Computed values

## intermetallic LaPdGa₃ [I4mm, no. 107], (1 1 2) surface
RPBE results
energy of CH4's fragments side by side in RPBE: 1.04 eV

## Rh3Ga3Ge4 [Im-3m], (111) surface
RPBE results
remark: on (111), nearest to Rh
energy of CH4's fragments side by side in RPBE: 1.32 eV

## neodymium nickel carbide NdNiC₂ [Amm2, no. 38], (1 1 1) surface
RPBE results
energy of CH4's fragments side by side in RPBE: 0.22 eV

## Pt2InSn [Pmmn], (001) surface
RPBE results
energy of CH4's fragments side by side in RPBE: 1.82 eV

## ThTiSb [I4/mmm], (001) surface
RPBE results
energy of CH4's fragments side by side in RPBE: 0.36 eV